First-principles data

| Compound | System | Method | Remark | EB(Hf 4f7/2) (adsorbate-free surface E_vac = 0, calibrated to one experimental line) [eV] |
|---|---|---|---|---|
| monoclinic HfO2 with a fluorinated (001) face carrying bridging fluorine at an areal density of 7.6 nm⁻² | surface Hf atom (bonded to 4 O and 2 F, and to F of the adsorbate; 1.1 Å below the adsorbate-free surface's top heavy atom) beside intact adsorbed CF4, coverage 0.95 per nm² | r²SCAN ΔSCF on r²SCAN+rVV10 geometries | its lab check passed, but had no case like this; one of several forms of this termination; the surface is metastable, as it has a lower form; its calibration, in a metal, may not carry over; less sure for a transition metal in a compound | 22.79 |